First-principles data

formula; system; functional; remark; result
α-quartz SiO2; As on the Si site next to C on the Si site, charge 0, spin 1/2, about C1 symmetry, nucleus: O with 1 C at 1.38 Å and 1 As at 1.90 Å, 1.9 Å from the atom with the most spin; DFT-HSE06; this charge is never the stable one; "¹⁷O isotropic hyperfine coupling constant -97.2 MHz; oxygen-17 anisotropic hyperfine constant b, defined by A∥ = a + 2b -49.0 MHz; e²qQ/h for ¹⁷O -9.50 MHz; quadrupole asymmetry parameter 0.89; site spin magnetisation (Voronoi-cell integration) 0.264 electrons; s-orbital spin population in the atom's PAW sphere 0.013 electrons"
monoclinic HfO2; Mo on the Hf site, charge +1, spin 1/2, about C1 symmetry, nucleus: O with 1 Mo at 1.89 Å and 2 Hf at 2.16 to 2.20 Å, 1.89 Å from the atom with the most spin; PBEsol on HSE06 geometries; -; "¹⁷O isotropic hyperfine coupling constant 3.46 MHz; oxygen-17 anisotropic hyperfine constant b, defined by A∥ = a + 2b -6.91 MHz; e²qQ/h for ¹⁷O 2.82 MHz; site spin magnetisation (Voronoi-cell integration) 0.034 electrons"